Compound  Case  Functional  Remark  Result
amorphous Si3N4 with 4.3 NH2 and 4.3 NH per nm²  reaction Mo(CO)6 → Mo(CO)5* + CO at a full inhibitor layer of pivalic acid (bound by tBuCOOH + NH2* → C5H9O2* + NH3; 3.4 per nm²), less one molecule per cell,, 1.16 nm² cell  HSE06-D3(BJ)//r2SCAN+rVV10  not checked against measurements; its edge-sharing tetrahedra may be unusually reactive; one patch of a glass that a learned potential made; the slab has a lower form  transition-state level, with the zero of energy at the separated reactants 1.17 eV; barrier height measured from the adsorbed state 1.83 eV; ΔETS, inhibited minus uninhibited surface, each at its best site 0.68 eV; final-state energy with products adsorbed, relative to reactants at infinite separation 0.46 eV; overall reaction energy, separated reactants to separated products 0.47 eV
methylated a-SiO2 (SiOCH model) with 2.8 Si-CH3 and 1.4 OH per nm²  reaction [CH2O3S]H* + RuO4 → [CH2O3S]ORuO2(OH)* at a full inhibitor layer of methanesulfonic acid (bound by MeSO3H + OH* → CH3SO3* + H2O; 0.7 per nm²), 1.45 nm² cell  optB88-vdW//r2SCAN+rVV10  not checked against measurements; an unconfirmed saddle; one patch of a glass that a learned potential made; the slab may have a lower form  transition-state level, with the zero of energy at the separated reactants 1.07 eV; barrier height measured from the adsorbed state 1.68 eV
pristine Mo(110)  reaction AlMe2(OiPr) → AlMe(OiPr)* + Me* (AlMe2(OiPr) = isopropoxodimethylaluminium), 1.12 nm² cell  RPBE//r2SCAN+rVV10  r2SCAN+rVV10 missed its lab check on barriers; a higher saddle may lie on the way  transition-state level, with the zero of energy at the separated reactants -0.89 eV; max ΔE‡ from a minimum on the path 0.05 eV
pristine W(110)  reaction nPrCOOH → C4H7O2* + H* (by C-H scission; nPrCOOH = butanoic acid), 1.13 nm² cell  rev-vdW-DF2//r2SCAN+rVV10  r2SCAN+rVV10 missed its lab check on barriers  transition-state level, with the zero of energy at the separated reactants -1.34 eV